DFT (PBEsol) run on orthorhombic zinc tin nitride in #33 finished: enthalpy of formation = -0.07 eV per atom
vdW-DF-C09 run on tetragonal SrPtAl6 in #123, neutral hydrogen interstitial (H_i), 32 atoms/cell finished: mean density of states in a window of roughly ±0.4 eV centred on EF = 0.279 states/eV per atom